Compound, Space group, Case, Theory, Remark, Specific surface energy [J m-2], expt.
(30-1) Hg5Nd4Rh2 surface, P2/m, -, DFT (r2SCAN), -, 0.83, -
(010) OSn2Ti6 surface, I4/mmm, -, DFT (r2SCAN), -, 1.58, -
"(20-1) chromium(II,III) fluoride surface", C2/c, -, r2SCAN+rVV10, -, 0.86, -
(113) GaHfZn2 surface, P4/mmm, -, r2SCAN+rVV10, -, 2.02, -
(22-1) O2Zr5 surface, C2/c, -, DFT (r2SCAN), -, 1.80, -
(110) Cu2GeHgS3Te surface, Cm, -, DFT (r2SCAN), -, 0.34, -
(01-11) O9Sc2V4 surface, P-3c1, -, DFT (r2SCAN), -, 1.52, -
ScCoNiSi3, I4/mmm, "(116) surface, no spin", DFT (r2SCAN), -, 1.90, -
Mg6IrTl2, P-62m, (11-20) surface, DFT (r2SCAN), -, 0.74, -
(100) S3Sc4 surface, I-43d, -, DFT (r2SCAN), -, 0.99, -
(131) GeNb5 surface, Cmmm, -, DFT (r2SCAN), -, 2.07, -
Cs2Te3, Cmc21, (011) surface, r2SCAN+rVV10, -, 0.26, -
Cu2MoO4, Fddd, (011) surface, r2SCAN+U, -, 0.14, -
(110) gallium phosphide surface, -, -, DFT (r2SCAN), -, 0.91, "surface energy = 1.9 J/m² (zinc-blende, (110) face)"
(0001) Gd3O6Y surface, R-3, -, DFT (r2SCAN), -, 1.28, -
(111) α-barium dichromate surface, -, spin polarisation off, r2SCAN+U, -, 0.29, -
CaAl2O4, P21, (100) surface, DFT (r2SCAN), -, 1.39, -
(111) AgAl4InTe8 surface, C2, -, DFT (r2SCAN), -, 0.39, -
(100) In5Pt2Sc4 surface, P2/m, -, DFT (r2SCAN), -, 1.05, -
Bi2WO6, Aea2, (131) surface, DFT (r2SCAN), may be polar, 1.08, -
(111) In2Pr3Sn3 surface, Cmcm, -, DFT (r2SCAN), -, 0.85, -
YB6, Pm-3m, (110) surface, DFT (r2SCAN), -, 1.65, -
(011) AlN2Ti4 surface, Cmcm, -, DFT (r2SCAN), -, 2.12, -
(11-21) AlB2-type yttrium diboride surface, -, -, DFT (r2SCAN), -, 1.86, -